Simulation summary

Calculations on the (110) facet of Cs3CoF6 (Fm-3m) (10.2 Å thick film) with HSE06 (remark: not the ground state; doubtful: the run may have ended in a false, metastable or unconverged electronic or spin state) yield a largest spin moment on one atom of 3.201 μB.
With HSE06@PBE, we obtain for a nanosheet of ordered GaTe0.5Se0.5 (P3m1) (layer count 3) (remark: doubtful) an ionization energy of 5.49 eV.
With PET-OMat-S (machine-learned potential), we obtain for Ti3NbN4 (I4/mmm) (remark: without LO-TO splitting) a highest zone-center phonon of 573 cm⁻¹.
With PBE+D3(BJ), we obtain for a sheet of TiSnSe4 (P2/m) (2 layers) a calculated band gap of 0.00 eV.
With HSE06@PBE, we obtain for the (0001) facet of tin dioxide (P3221) (10.6 Å thick film) an electron affinity of 5.53 eV. In experiments on SnO2 (P42/mnm), the electron affinity is 4.45 eV.
With PBE, we obtain for Mo substituting for W in WTiSi2 (P-6m2) (1 in 9) a lattice constant a of 2.963 Å, a lattice constant c of 7.888 Å, a mean distance from the doped site to its 6 nearest neighbours of 2.568 Å and a change in volume per atom of -0.016 %.
With HSE06@PBE, we obtain for a sheet of WMoO6 (Pm) (2 layers) (remark: doubtful) an ionization energy of 8.76 eV.
With PBE0, we obtain for Mn at the Cd position (Mn_Cd) in cinnabar cadmium telluride (16.7% Mn-doped) (remark: doubtful: the step to a band edge, which was taken from another method's bands, may not hold here) a calculated widest gap near the Fermi level of 1.551 eV and a calculated gap between filled and empty levels of 1.551 eV. Experimentally, undoped CdTe (cubic, F-43m) has a band gap of 1.44 eV (direct).